[HSE06 with spin-orbit coupling] RbNbOI4 (C2): minimum direct gap minus fundamental gap from HSE06 with spin-orbit coupling = 0.00 eV, decrease in the HSE06 bandgap on including SOC = 0.16 eV
[HSE06 with spin-orbit coupling] BaTiSe3 (No. 36): minimum direct gap minus fundamental gap from HSE06 with spin-orbit coupling = 0.00 eV, decrease in the HSE06 bandgap on including SOC = -0.06 eV